Computed values

- LaNi2Pt2Ga6 (space group Amm2): HSE06 volume 16.1 Å³ per atom
- MoIr4Rh2Ga (space group P4/mmm): r²SCAN density of states within about 0.4 eV of the Fermi level 0.595 states/eV per atom, shear modulus (Hill average) 170.3 GPa, Young's modulus (Hill average) 431.6 GPa, elastic constant C11 566.1 GPa, elastic constant C12 131.5 GPa, elastic constant C13 224.4 GPa
- AlGa3InP5(100) surface (space group Imm2), 7.8 Å film: MS0 (remark: doubtful: it includes the strain energy of another functional's geometry) surface energy 0.86 J/m²
- AlCaCu2(11-20) surface (space group R-3m), 12.6 Å film: r²SCAN+D3(BJ) surface energy 1.54 J/m²